{"compound": "Rb2SiF2Cl4", "space_group": "C2/m", "method": "HSE06", "mean bond length between the Si site and its 2 nearest neighbours [angstrom]": 1.645}